Simulation summary

Q: What does B2GP-PLYP-D3(BJ)//ωB97X-D3(BJ) give for the gas-phase ion-pair formation e⁻ + 4-CF3C6H4NH2 → C7H4F3⁺ (SMILES FC(F)(F)c1cc[c]cc1) + NH2⁻ + e⁻ (parent molecule: 4-(trifluoromethyl)aniline) (remark: not checked against measurements)?
A: The thermodynamic threshold energy at 0 K is 12.50 eV.

Q: What does ωB97M-V//ωB97X-D3(BJ) give for the gas-phase dissociative ionization e⁻ + IrCp(OH2) → IrCp⁺ + H2O + 2 e⁻ (remark: not checked against measurements; a ground state's spin is unsure)?
A: The thermodynamic threshold energy at 0 K is 7.30 eV.

Q: What does ωB97M-V//ωB97X-D3(BJ) give for the gas-phase ion-pair process e⁻ + (CF3)2CHOH → CF3CHOH⁺ + CF3⁻ + e⁻ (parent molecule: hexafluoroisopropanol) (remark: not checked against measurements)?
A: The thermodynamic threshold energy at 0 K is 10.17 eV.

Q: What does B2GP-PLYP-D3(BJ)//ωB97X-D3(BJ) give for the gas-phase dissociative ionization e⁻ + Mg(EtCp)2 → Mg(EtCp)⁺ + EtCp + 2 e⁻ (remark: not checked against measurements)?
A: The thermodynamic threshold energy at 0 K is 9.89 eV.

Q: What does ωB97M-V//ωB97X-D3(BJ) give for the IrOF2 + F⁺ + 2e⁻ channel in the electron ionization of gas-phase IrOF3 (remark: not checked against measurements)?
A: The thermodynamic threshold energy at 0 K is 20.26 eV.

Task: estimate the ωB97M-V//ωB97X-D3(BJ) result for dissociative electron capture by gaseous RuF(NH2) to form the RuF⁻ anion and neutral NH2 (remark: not checked against measurements).
Answer: thermodynamic threshold energy at 0 K 2.07 eV

Q: What does r2SCAN-D4//ωB97X-D3(BJ) give for dissociative electron attachment to gas-phase Ge(NCO)4 forming NCO⁻ and Ge(NCO)3 (remark: not checked against measurements)?
A: The thermodynamic threshold energy at 0 K is 0.51 eV.

Task: estimate the ωB97M-V//ωB97X-D3(BJ) result for the gas-phase dissociative electron attachment e⁻ + GaMe2Br → GaMeBr + CH3⁻ (remark: not checked against measurements).
Answer: thermodynamic threshold energy at 0 K 3.12 eV